Computed values

TASK predicts that CsRb3TeHI (Imm2) (under +3% shear between [100] and [010]) has a calculated Eg of 4.59 eV. HSE gives CaC2-type SrC2 ((110) biaxial strain, ε = -2.4%) an out-of-plane strain ε⊥ for the (110) orientation of 0.945 %. GLLB-SC predicts that TlScF6 (R-3) (uniaxial strain ∥ [0001]: +3.6%, transverse dimensions constant) has a calculated minimum direct band gap of 7.252 eV. r²SCAN gives rhombohedral V2O3 ((10-10) biaxial strain, ε = -1%) an electronic density of states near the Fermi level (within about 0.2 eV) of 0.445 states/eV per atom, a near-EF spin polarization of 100 % and a highest spin magnetic moment among all atomic sites of 1.649 Bohr magnetons. In the lab, unstrained V2O3 (R-3c) shows an ordered moment of 1.2 μB (for V).